Simulation summary

At the rev-vdW-DF2 level, Na₂Sn₂Se₃ (space group Cc, No. 9) shows a calculated density of 4.33 g/cm3 and a decomposition energy (negative if stable) of 31 meV/atom.
At the r²SCAN+rVV10 level, AuSb₄P₅ (space group P1, No. 1) shows a calculated density of 5.75 g/cm3, a decomposition energy (negative if stable) of 57 meV/atom, a cohesive energy per atom of 3.25 eV per atom and a Fermi-level density of states of 0.18 per eV per atom.
According to r²SCAN+rVV10, ZnRh2SnO6 (space group Cm) has a calculated density of 7.14 g/cm3, a decomposition energy (negative if stable) of 52 meV/atom, a cohesive energy per atom of 4.75 eV per atom and a Fermi-level density of states of 0.02 per eV per atom.
At the r2SCAN meta-GGA level, NaZnAl₂N₃ (space group Pbam, No. 55) shows a calculated density of 3.83 g/cm3, a decomposition energy (negative if stable) of 50 meV/atom and a cohesive energy per atom of 4.38 eV per atom.
At the r2SCAN meta-GGA level, Ca2MnO3 (space group R3m) shows a calculated density of 3.69 g/cm3 and a cohesive energy per atom of 5.36 eV per atom.
According to r²SCAN+U, sarcopside-type Ni₃(PO₄)₂ has a calculated density of 4.38 g/cm3 and a decomposition energy (negative if stable) of -31 meV/atom.
At the r2SCAN meta-GGA level, Zr3MoN5 (space group Pnma) shows a calculated density of 6.95 g/cm3, a decomposition energy (negative if stable) of 62 meV/atom, a cohesive energy per atom of 6.65 eV per atom and a Fermi-level density of states of 0.12 per eV per atom.
According to r2SCAN meta-GGA, SrMg₅Ge₃ (space group Cmcm, No. 63) has a calculated density of 3.42 g/cm3, a decomposition energy (negative if stable) of 65 meV/atom, a cohesive energy per atom of 2.83 eV per atom and a Fermi-level density of states of 0.03 per eV per atom.
At the r²SCAN+rVV10 level, MgMn₂Rh₂P₄ (space group P2₁/m, No. 11) shows a calculated density of 5.85 g/cm3, a decomposition energy (negative if stable) of 103 meV/atom, a cohesive energy per atom of 4.48 eV per atom and a Fermi-level density of states of 0.33 per eV per atom.
According to r2SCAN meta-GGA, LaYCrO₆ (space group P1, No. 1) has a calculated density of 4.96 g/cm3, a decomposition energy (negative if stable) of 22 meV/atom and a cohesive energy per atom of 6.18 eV per atom.
At the r²SCAN+rVV10 level, ZnAl₂GeSe₆ (space group P2, No. 3) shows a calculated density of 4.51 g/cm3, a decomposition energy (negative if stable) of 9 meV/atom and a cohesive energy per atom of 3.71 eV per atom.
At the r2SCAN meta-GGA level, NaLi₂Ti₃H₃F₁₈ (space group P1, No. 1) shows a calculated density of 2.59 g/cm3, a decomposition energy (negative if stable) of 40 meV/atom and a cohesive energy per atom of 4.61 eV per atom.
According to r²SCAN+U, Al2VBO6 (space group Pnma) has a calculated density of 4.03 g/cm3 and a decomposition energy (negative if stable) of 10 meV/atom.
According to r2SCAN meta-GGA, Li₂GeS₃ (space group Cmc2₁, No. 36) has a calculated density of 2.47 g/cm3, a decomposition energy (negative if stable) of -20 meV/atom and a cohesive energy per atom of 3.68 eV per atom.
At the r2SCAN meta-GGA level, Ta₂O₄(CO₃) (space group P2₁/c, No. 14) shows a calculated density of 6.97 g/cm3, a decomposition energy (negative if stable) of -6 meV/atom and a cohesive energy per atom of 6.92 eV per atom.
At the r2SCAN meta-GGA level, Mg₂Nb₃VN₆ (space group P6₃/mcm, No. 193) shows a calculated density of 6.41 g/cm3, a decomposition energy (negative if stable) of 45 meV/atom, a cohesive energy per atom of 5.99 eV per atom and a Fermi-level density of states of 0.31 per eV per atom.